Computed values

An O atom (bonded to O, and to N of the surface) of intact adsorbed O2 on clean GaN(10-10) (coverage 1.01 per nm²) was studied in r2SCAN+rVV10, where its d_O-O equals 1.48 angstrom, its r(O_ads–N_surf) equals 1.45 angstrom and its vertical position with respect to the top non-H surface atom prior to adsorption equals 1.3 angstrom.